Calculated properties

compound; system; theory; remark; electron capture cross section by direct multiphonon emission at 300 K for the defect in charge state +1 [cm²]; σ_p (direct multiphonon, 300 K, q = 0) [cm²]
GaN; P(N)–V(N), overall spin moment 0 μB when the defect charge is +1, 1 μB when it is 0, metastable arrangement when it is +1; r²SCAN + one-dimensional multiphonon theory with HSE06 coupling; "other routes probably dominate; such values missed their lab check badly, and real capture can be far faster"; 2.3e-15; 1.5e-21